First-principles data

| Formula | Space group | Method | Result |
|---|---|---|---|
| K2CoV2O7 | P-421m | r2SCAN+U | lowest Γ-point optical vibrational wavenumber 59 cm^-1 |
| Na2Zr(OH)6 | P-3 | r2SCAN+rVV10 | lowest Γ-point optical vibrational wavenumber 117 cm^-1; highest zone-centre vibrational frequency including the LO shift 3712 cm^-1; out-of-plane ε_0 6.89 |